Q: What does PBEsol ΔSCF on HSE06 geometries give for an O atom (bonded to 3 Hf at 2.08 to 2.22 Å; 3.9 Å from the defect's centre; 1.7 Å into the amorphous HfO2 from the interface) at an O vacancy with 2 N in place of 2 O beside it (charge 0; 1.1 Å into the amorphous InGaZn4O7 from the interface) in a stack of amorphous HfO2 on an amorphous InGaZn4O7 substrate (remark: atoms' shifts narrowly missed their lab check; one small model of the interface; includes a wider rearrangement of the stack; includes this model's interface dipole)?
A: The ΔBE(O 1s) vs. the interior mean of defect-free amorphous InGaZn4O7 is -0.64 eV, the initial-state contribution to the O 1s core-level shift relative to the mean line position inside defect-free amorphous InGaZn4O7 is -0.89 eV and the final-state term in ΔEB(O 1s), taking the interior mean of the defect-free amorphous InGaZn4O7 as zero is 0.25 eV.

Q: What does r2SCAN ΔSCF give for an O atom (neighbours Ga at 1.83 Å (which has 4 O), Ga at 1.85 Å (4 O), Zn at 1.94 Å (4 O)) in low-density amorphous structure of InGaZnO4 at 5.24 grams per cubic centimetre (no defects, quench #6) (remark: not checked against measurements; a learned potential made the glass)?
A: The ΔEB(O 1s) with respect to the pristine-film O average is 0.21 eV.

Task: estimate the r2SCAN ΔSCF result for the F–Mg complex (F_O–Mg_Al) in sapphire (aluminum(III) oxide) (charge 0, atom: O with 3 Al at 1.81 to 1.94 Å and 1 Mg at 1.93 Å, 1.9 Å from the defect) (remark: such values missed their lab check).
Answer: O 1s core-electron binding energy shift (ΔCEBE) relative to the pristine lattice -0.49 eV, initial-state term of ΔEB(O 1s) (defective minus perfect crystal) -0.61 eV and screening contribution to the O 1s binding-energy shift with respect to the pristine crystal 0.12 eV

Q: What does HSE06 ΔSCF on r2SCAN geometries give for an O atom (neighbours Ga at 1.87 Å (which has 4 O), Zn at 2.03 Å (4 O), In at 2.26 Å (6 O), In at 2.61 Å (6 O)) in amorphous indium gallium zinc oxide with an atomic ratio of In:Ga:Zn = 2:2:1 (no defects, quench #8) (remark: not checked against measurements; a learned potential made the glass)?
A: The ΔEB(O 1s) with respect to the pristine-film O average is -0.42 eV.

Task: estimate the r2SCAN ΔSCF on r2SCAN+rVV10 geometries result for an O atom (in C6H5CoO; bonded to C, and to Ru of the surface) of reacted CoCp(CO)2 (split into C6H5CoO (on Ru) and CO (on Ru)) on bare Ru(0001) surface (θ = 0.99 nm⁻²) (remark: not checked against measurements; other products may be lower).
Answer: core-level O 1s binding-energy shift (relative to O bonded to C in gaseous CoCp(CO)2, after adding the adsorbate-free surface's work function) -3.11 eV, initial-state part of the O 1s shift (relative to O bonded to C in gaseous CoCp(CO)2, after adding the adsorbate-free surface's work function) 0.09 eV and final-state (screening) part of the O 1s shift (relative to O bonded to C in gaseous CoCp(CO)2, after adding the adsorbate-free surface's work function) -3.20 eV

Task: estimate the HSE06 ΔSCF result for the mean line of the regular O atoms inside the amorphous SiO2 in a stack of monoclinic ZrO2(001) on amorphous SiO2 (remark: one small model of the interface; includes this model's interface dipole).
Answer: ΔEB(O 1s) relative to the average inside monoclinic ZrO2 2.00 eV

Q: What does HSE06 ΔSCF on r2SCAN geometries give for an O atom (neighbours Ga at 1.98 Å (which has 4 O), In at 2.13 Å (5 O), In at 2.24 Å (6 O), In at 2.25 Å (6 O); 2.62 Å from the defect) at an O vacancy holding two H (charge 0; as two H on metals; the missing O was bonded to 2 In and 2 Ga; nearest metals Ga at 2.1 Å, In at 2.1 Å, Ga at 2.2 Å, In at 2.5 Å and Ga at 3.3 Å) in amorphous indium-gallium oxide (3:1 In:Ga) (remark: not checked against measurements; a learned potential made the glass)?
A: The ΔEB(O 1s) with respect to the pristine-film O average is 0.22 eV.

Q: What does HSE06 ΔSCF give for an O atom (bonded to 1 Si at 1.66 Å and 1 P at 1.66 Å with an angle of 152°; bonded to the added P; 0.1 Å into the Si0.75Ge0.25 from the Si0.75Ge0.25/SiO2 interface at the channel's upper face) at a Si dangling bond (backed by one Ge, one O and one Si) with P in place of the Si (charge 0; 0.5 Å into the Si0.75Ge0.25 from the Si0.75Ge0.25/SiO2 interface at the channel's upper face) in a stack of HfO2/SiO2 on Si0.75Ge0.25(001) strained to Si (remark: atoms' shifts narrowly missed their lab check; one small model of the interface; the alloy is an ordered stand-in; includes this model's interface dipole)?
A: The O 1s CLS vs. the average BE in the interior of the defect-free a-SiO2 layer atop the channel is -0.93 eV.

Task: estimate the PBEsol ΔSCF on HSE06 geometries result for an O atom (bonded to 1 Al at 1.82 Å and 2 In at 2.11 to 2.17 Å; 0.8 Å into the amorphous Al2O3 from the interface) in a stack of In-terminated InP(001)/Al2O3 heterostructure (remark: atoms' shifts narrowly missed their lab check; one small model of the interface).
Answer: ΔBE(O 1s) vs. the amorphous Al2O3 interior mean -0.47 eV, ΔEB(O 1s, initial state) relative to the amorphous Al2O3 interior mean 0.84 eV and core-hole screening contribution to the O 1s shift with respect to the average line in the interior of the amorphous Al2O3 -1.31 eV

Q: What does HSE06 ΔSCF give for the mean line of the regular O atoms inside the amorphous Al2O3 in a stack of amorphous HfO2 on an amorphous Al2O3 substrate (remark: one small model of the interface; the band offset between the layers probably has the wrong sign)?
A: The ΔBE(O 1s) vs. the amorphous HfO2 interior mean is 0.78 eV.

Task: estimate the r2SCAN ΔSCF on r2SCAN+rVV10 geometries result for an O atom (in ClMoO2; bonded to Mo, and to 3 Co of the surface) of reacted MoO2Cl2 (split into ClMoO2 (on Co) and Cl (on Co)) on bare Co(0001) surface (θ = 1.19 nm⁻²) (remark: not checked against measurements; other products may be lower).
Answer: O 1s core-electron binding energy shift (ΔCEBE) relative to O bound to Mo in an isolated MoO2Cl2 molecule once the adsorbate-free substrate's work function is added -2.95 eV, initial-state contribution to the oxygen 1s chemical shift from oxygen bonded to molybdenum in MoO2Cl2 vapour, corrected by adding the adsorbate-free substrate's work function 0.03 eV and O 1s core-level shift minus its initial-state part, both relative to O bonded to Mo in gas-phase MoO2Cl2 and with the adsorbate-free surface work function added -2.98 eV

Q: What does PBEsol ΔSCF on r2SCAN geometries give for an Al-on-La substitution in A-lanthanum sesquioxide (charge 0, atom: O with 1 Al at 1.79 Å and 3 La at 2.54 to 2.65 Å, 1.8 Å from the defect) (remark: such values missed their lab check)?
A: The O 1s binding energy shift with respect to the corresponding site in the pristine bulk is 0.31 eV and the O 1s XPS chemical shift vs. the mean of all oxygen sites in the defect-free crystal is 0.44 eV.

Q: What does HSE06 ΔSCF on r2SCAN geometries give for S on O's site in HfZrO4 in Pc (polar orthorhombic phase, Hf and Zr in alternate (001) planes, charge 0, on the O site with 2 Hf at 2.04 to 2.14 Å and 1 Zr at 2.17 Å, atom: O with 2 Hf at 2.07 to 2.14 Å and 2 Zr at 2.20 to 2.29 Å, 4.2 Å from the defect) (remark: such values missed their lab check)?
A: The O 1s binding energy shift with respect to the corresponding site in the pristine bulk is 0.23 eV and the O 1s XPS chemical shift vs. the mean of all oxygen sites in the defect-free crystal is 0.47 eV.

Task: estimate the LAK ΔSCF on r2SCAN geometries result for an O atom (neighbours Zn at 1.97 Å (which has 4 O), In at 2.10 Å (6 O), In at 2.16 Å (5 O), In at 2.31 Å (5 O)) in amorphous In-Ga-Zn oxide (In:Ga:Zn = 3:1:2) (defect-free, quenched sample 1) (remark: not checked against measurements; a learned potential made the glass).
Answer: ΔEB(O 1s) with respect to the pristine-film O average -0.21 eV

Q: What does r2SCAN ΔSCF on r2SCAN+rVV10 geometries give for an O atom (in C4H13HfN2O; bonded to H and Hf; accepting an H bond from O) of the adsorbed product of the step O-Hf(C5H5)(NMe2)2* + H2O → O-Hf(NMe2)2(OH)* + CpH (earlier: HfCp(NMe2)3 binds at O-H and loses NMe2 as HNMe2) on α-cristobalite SiO2(101) with 4.9 Q³ silanols/nm² (θ = 0.61 nm⁻²) (remark: not checked against measurements; the product may have lower forms)?
A: The O 1s core-level shift with respect to O bound to 2 H atoms in gaseous H2O is -2.41 eV, the O 1s initial-state shift vs. O bound to 2 H in H2O(g) is 0.23 eV and the screening contribution to the O 1s binding energy shift with respect to O bound to 2 H atoms in gaseous H2O is -2.64 eV.

Q: What does PBEsol ΔSCF on HSE06 geometries give for an O atom (bonded to 2 Si at 1.70 to 1.74 Å and 1 Hf at 2.27 Å; 3.7 Å from the defect's centre; 0.1 Å into the amorphous HfO2 from the interface) at an O vacancy (charge +2; 3.1 Å into the amorphous SiO2 from the interface) in a stack of amorphous HfO2 on an amorphous SiO2 substrate (remark: atoms' shifts narrowly missed their lab check; one small model of the interface; includes a wider rearrangement of the stack)?
A: The XPS binding-energy shift of O 1s from the same atom's defect-free value is 1.58 eV, the O 1s core-level shift in the initial-state approximation, with respect to the same atom in the absence of the defect is 1.24 eV and the ΔEB^final(O 1s), screening term only, vs. the same atom without the defect is 0.34 eV.

Q: What does PBEsol ΔSCF on HSE06 geometries give for an O atom (bonded to 2 Si at 1.62 Å with an angle of 151°; 2.7 Å into the amorphous SiO2 from the Si/SiO2 interface at the channel's upper face) in a stack of La-doped HfO2/SiO2/Si(001) (remark: atoms' shifts narrowly missed their lab check; one small model of the interface)?
A: The O 1s photoelectron peak shift in binding energy, zeroed at the mean line within the amorphous SiO2 film on the channel's upper side is -0.08 eV, the initial-state term of the O 1s XPS chemical shift, measured from the mean peak position within the amorphous SiO2 layer on the upper channel surface is -0.02 eV and the final-state contribution to the O 1s core-level shift relative to the mean line inside the amorphous SiO2 on the upper face of the channel is -0.06 eV.

Task: estimate the LAK ΔSCF on r2SCAN geometries result for an O atom (neighbours Ga at 1.86 Å (which has 4 O), In at 2.13 Å (5 O), In at 2.23 Å (5 O), In at 2.31 Å (6 O); 2.62 Å from the defect) at an O vacancy (charge +2; the missing O was bonded to 1 In and 2 Ga; nearest metals Ga at 2.0 Å, In at 2.4 Å, Ga at 2.6 Å, Zn at 2.6 Å and In at 3.2 Å) in amorphous indium gallium zinc oxide with an atomic ratio of In:Ga:Zn = 1:2:1 (remark: not checked against measurements; a learned potential made the glass; includes a lasting rearrangement of the glass; without the cell's charged background, about 0.2 eV higher per unit of positive charge).
Answer: ΔEB(O 1s) with respect to the pristine-film O average 0.19 eV

Q: What does r2SCAN ΔSCF give for an O atom (neighbours Ga at 1.84 Å (which has 4 O), Zn at 1.94 Å (5 O), Zn at 2.31 Å (5 O), In at 2.34 Å (6 O)) in amorphous In-Ga-Zn oxide (In:Ga:Zn = 1:3:6) (defect-free, quenched sample 1) (remark: not checked against measurements; a learned potential made the glass)?
A: The ΔEB(O 1s) with respect to the pristine-film O average is -0.08 eV.

Task: estimate the r2SCAN ΔSCF result for a Zn-on-Sn substitution in cassiterite (tin(IV) oxide) (charge -2, atom: O with 2 Sn at 1.99 to 2.01 Å and 1 Zn at 2.11 Å, 2.1 Å from the defect) (remark: such values missed their lab check).
Answer: O 1s core-electron binding energy shift (ΔCEBE) relative to the pristine lattice -1.52 eV, initial-state term of ΔEB(O 1s) (defective minus perfect crystal) -1.53 eV and screening contribution to the O 1s binding-energy shift with respect to the pristine crystal 0.01 eV

Q: What does LAK ΔSCF on r2SCAN geometries give for an O atom (of a hydroxyl; neighbours Zn at 2.04 Å (which has 4 O), In at 2.21 Å (6 O), In at 2.25 Å (6 O); H at 1.008 Å; 1.01 Å from the defect) at interstitial H (charge +1; as a hydroxyl; nearest metals In at 2.3 Å, Zn at 2.5 Å, In at 2.6 Å, In at 2.6 Å and In at 2.9 Å) in amorphous In-Zn oxide (In:Zn = 1:1) (remark: a learned potential made the glass; without the cell's charged background, about 0.2 eV higher per unit of positive charge)?
A: The ΔEB(O 1s) with respect to the pristine-film O average is 1.74 eV.

Q: What does HSE06 ΔSCF on r2SCAN geometries give for an O atom (neighbours In at 2.06 Å (which has 6 O), In at 2.09 Å (5 O), In at 2.11 Å (6 O); 2.67 Å from the defect) at an O vacancy holding one H (charge -1; as H on metal; the missing O was bonded to 3 In; nearest metals In at 1.9 Å, In at 2.0 Å, In at 2.4 Å, In at 2.7 Å and Zn at 4.0 Å) in amorphous In-Zn oxide (In:Zn = 5:1) (remark: not checked against measurements; a learned potential made the glass; the structure isn't a minimum in HSE06; it may ionize in a larger cell; metals trap two of the electrons, and in HSE06 such forms are almost never as stable as charge +1; without the cell's charged background, about 0.2 eV higher per unit of positive charge)?
A: The ΔEB(O 1s) with respect to the pristine-film O average is -1.00 eV.

Task: estimate the PBEsol ΔSCF on r2SCAN geometries result for a Ge-on-Zr substitution in monoclinic zirconium(IV) oxide in P21/c (charge -2, atom: O with 1 Ge at 1.96 Å and 2 Zr at 2.03 to 2.13 Å, 2.0 Å from the defect) (remark: such values missed their lab check).
Answer: O 1s binding energy shift with respect to the corresponding site in the pristine bulk -0.45 eV and O 1s XPS chemical shift vs. the mean of all oxygen sites in the defect-free crystal -0.68 eV

Task: estimate the HSE06 ΔSCF on r2SCAN geometries result for an O atom (neighbours Ga at 1.89 Å (which has 5 O), Zn at 1.97 Å (4 O), In at 2.02 Å (4 O); 3.06 Å from the defect) at an O vacancy holding two H (charge 0; as two H on metals; the missing O was bonded to 2 In, 1 Ga and 1 Zn; nearest metals In at 1.6 Å, Ga at 1.8 Å, Zn at 2.7 Å, In at 3.3 Å and Ga at 3.8 Å) in amorphous indium gallium zinc oxide with an atomic ratio of In:Ga:Zn = 1:3:2 (remark: not checked against measurements; a learned potential made the glass; the structure isn't a minimum in HSE06; includes a lasting rearrangement of the glass).
Answer: ΔEB(O 1s) with respect to the pristine-film O average -0.43 eV

Q: What does HSE06 ΔSCF on r2SCAN+rVV10 geometries give for an O atom (in H2HfO2; bonded to H and Hf) of the adsorbed product of the step O-H* + O-Hf(OH)3* → (O)2Hf(OH)2* + H2O (earlier: HfCl4 binds at O-H and loses Cl as HCl, then H2O replaces the grafted group's Cl with OH, releasing HCl (three times)) on hydroxylated monoclinic HfO2(-111), with 2.3 terminal OH and 2.3 bridging OH per nm² (coverage 0.76 per nm²) (remark: not checked against measurements; the product may have lower forms)?
A: The O 1s core-level shift with respect to O bound to 2 H atoms in gaseous H2O is -2.74 eV.

Task: estimate the r2SCAN ΔSCF on HSE06 geometries result for an O atom (bonded to 1 H at 0.98 Å and 1 Si at 1.61 Å with an angle of 109°; bonded to the added H; 1.3 Å into the amorphous SiO2 from the interface) at interstitial H (charge -1; 0.6 Å into the amorphous SiO2 from the interface) in a stack of SiO2 film on (1-100)-oriented 4H-SiC (remark: atoms' shifts narrowly missed their lab check; one small model of the interface; the H stays a proton, with its electrons on the stack's own atoms).
Answer: XPS binding-energy shift of O 1s from the same atom's defect-free value -1.13 eV

Q: What does LAK ΔSCF on r2SCAN geometries give for an O atom (neighbours Ga at 1.83 Å (which has 4 O), Zn at 1.92 Å (4 O), In at 2.17 Å (5 O), In at 2.63 Å (6 O); 2.9 Å from the defect) at an O vacancy (charge +2; the missing O was bonded to 2 In and 1 Ga; nearest metals In at 2.3 Å, Ga at 2.4 Å, In at 2.4 Å, In at 2.7 Å and Ga at 3.5 Å) in amorphous indium gallium zinc oxide with an atomic ratio of In:Ga:Zn = 2:1:1 (remark: not checked against measurements; a learned potential made the glass; includes a lasting rearrangement of the glass; without the cell's charged background, about 0.2 eV higher per unit of positive charge)?
A: The ΔEB(O 1s) with respect to the pristine-film O average is 0.54 eV.

Q: What does LAK ΔSCF on r2SCAN geometries give for an O atom (neighbours Zn at 1.94 Å (which has 5 O), In at 2.04 Å (6 O), In at 2.05 Å (5 O); 3.16 Å from the defect) at an O vacancy (charge 0; the missing O was bonded to 3 In and 1 Zn; nearest metals In at 1.9 Å, In at 2.0 Å, In at 2.4 Å, Zn at 2.7 Å and Ga at 3.6 Å) in amorphous indium gallium zinc oxide with an atomic ratio of In:Ga:Zn = 4:1:1 (remark: not checked against measurements; a learned potential made the glass; it may ionize in a larger cell)?
A: The ΔEB(O 1s) with respect to the pristine-film O average is -0.82 eV.

Task: estimate the PBEsol ΔSCF on r2SCAN geometries result for an O atom (bonded to 3 Hf at 2.12 to 2.18 Å and 1 Ti at 2.25 Å; 5.1 Å from the defect's centre; 2.2 Å into the monoclinic HfO2(010) from the electrode's outer plane) at an O vacancy (4.2 Å into the monoclinic HfO2(010) from the electrode's outer plane) in a stack of TiN(001)/HfO2(010)/TiN(001) heterostructure with HfO2 in the monoclinic phase (remark: atoms' shifts narrowly missed their lab check; one small model of the interface; the stack has a lower, rebuilt form; atoms move off their sites; the shift's zero is unsure by a few tenths of an eV).
Answer: O 1s XPS chemical shift relative to the average binding energy 3–5.5 Å from the metal electrode in defect-free monoclinic HfO2(010) 0.39 eV, initial-state term of ΔEB(O 1s) relative to the mean EB at 3–5.5 Å from the metal in defect-free monoclinic HfO2(010) 0.65 eV and core-hole screening contribution to the O 1s BE shift, referenced to the average over sites 3–5.5 Å from the metal in defect-free m-HfO2(010) -0.26 eV

Q: What does HSE06 ΔSCF give for an O atom (bonded to 2 Si at 1.62 to 1.68 Å with an angle of 124°; 0.2 Å into the Si from the interface) in a stack of Si4O5N2/Si(001) interface (remark: atoms' shifts narrowly missed their lab check; one small model of the interface; includes this model's interface dipole)?
A: The ΔBE(O 1s) vs. the amorphous Si4O5N2 interior mean is -1.09 eV.

Task: estimate the r2SCAN ΔSCF result for an O atom (neighbours Ga at 1.91 Å (which has 4 O), In at 2.16 Å (5 O), In at 2.18 Å (6 O), In at 2.33 Å (6 O); 2.5 Å from the defect) at an O vacancy (charge 0; the missing O was bonded to 3 In and 1 Ga; nearest metals In at 2.1 Å, In at 2.1 Å, Ga at 2.2 Å, In at 2.4 Å and In at 2.6 Å) in amorphous indium gallium zinc oxide with an atomic ratio of In:Ga:Zn = 3:1:1 (remark: not checked against measurements; a learned potential made the glass; it may ionize in a larger cell).
Answer: ΔEB(O 1s) with respect to the pristine-film O average 0.32 eV

Task: estimate the PBEsol ΔSCF on r2SCAN+rVV10 geometries result for an O atom (in GaHO; bonded to H and Ga) of the adsorbed product of the step (O)2GaEt* + H2O → (O)2Ga(OH)* + C2H6 (earlier: GaEt3 binds at O-H and loses Et as C2H6, then the grafted group loses Et as C2H6 to another O-H) on (010) β-Ga2O3 hydroxylated to 5.8 bridging and 5.8 terminal OH/nm² (θ = 0.73 nm⁻²) (remark: not checked against measurements; the product may have lower forms).
Answer: O 1s core-level shift with respect to O bound to 2 H atoms in gaseous H2O -3.76 eV